* fluorinated anatase TiO$_2$(101), with 10.3 F per nm², ligand transfer F* + SiCl4 → Cl* + SiFCl3, which hands Cl to a top Ti atom (originally bonded to 4 O and 2 F), 1.16 nm² cell: r2SCAN+rVV10 Cl-Ti separation at the saddle point (bond formed in the reaction) 2.52 angstrom, Si-F separation at the saddle point (bond formed in the reaction) 1.79 angstrom, r(Si-Cl) at the TS, bond broken 2.30 angstrom, r(F-Ti) at the TS, bond broken 2.06 angstrom, lower-bound estimate of the imaginary harmonic frequency at the transition state 64 1/cm